Simulation summary

Q: What does r2SCANh give for hexagonal RbHf6O2C3N6F15 (space group P-6m2)?
A: The calculated least direct gap is 4.60 eV and the density is 5.04 g/cm³.

Q: What does r²SCAN give for orthorhombic IrScS3 (space group Pnma)?
A: The net moment is 0.00 μB per atom.

Q: What does r2SCAN+rVV10 give for a (100) slab of tetragonal GaNaGeSe4 (space group I-4)?
A: The surface energy is 0.53 J/m².

Q: What does HSE06, with r2SCAN's spin-orbit correction give for monoclinic aluminum antimonate (AlSbO4) (space group P2/c) (wavelength: 193, thickness: 2000, diameter: 80, bias: 5, gap: HSE06, bands: semilocal)?
A: The calculated band gap in the photodiode is 4.18 eV.